Calculated properties

* H interstitial near the Si(001) interface with Si4O5N2, on the a-Si4O5N2 side, 0.0 Å from interface 1, bonds to Si: 1 at charge +1, 1 at charge -1: r2SCAN (remark: one site in one model; includes a wider rearrangement of the stack; its rebonding leaves an atom further out short of a bond; the same calculation in HSE06 missed its lab check) ε(+1/0) − E_VBM, Si 0.10 eV
* interstitial F near the interface of SiO2 on Si(001) (model 2), 1.3 Å into the Si from interface 1, bonded to 2 Si at charge +1, bonded to 1 Si at charge -1: HSE06 (remark: one site in one model; includes a wider rearrangement of the stack; its rebonding leaves an atom further out short of a bond; the defect moves or rebonds away from this site; its depth differs with its charge; this method missed its lab check) ε(+1/-1) − E_VBM, Si 0.56 eV, energy from the +1/-1 defect level up to the conduction band minimum of silicon 0.57 eV, defect level (+1/-1) above E_V of a-SiO2 4.32 eV, thermodynamic transition level (+1/-1), energy below the conduction band minimum of amorphous SiO2 3.15 eV
* interstitial O near the interfaces of the HfO2/SiO2 stack on Si(110), amorphous SiO2 side, 0.7 Å from Si/SiO2 interface 1 at the upper Si(110) face, 0 charge state bonded to 2 Si, -2 state to 2 Si: r2SCAN (remark: one site in one model; one charge is only metastable; its rebonding leaves an atom further out short of a bond; its depth differs with its charge; the same calculation in HSE06 missed its lab check) ε(-1/-2) − E_VBM, Si 0.86 eV